Computed values

With TM, we obtain for Zn3V (space group P63/mmc) (remark: doubtful: it includes the strain energy of another functional's geometry) an energy relative to the Pm-3m phase of 81.21 meV/atom.

Calculations on KTaO3 (space group Cmmm) with LDA yield an energy relative to the Pm-3m phase of 57.48 meV/atom.

With HSE, we obtain for Pd3Pt (space group P-6m2) (remark: doubtful: it includes the strain energy of another functional's geometry) an energy relative to the Pm-3m phase of 20.19 meV/atom.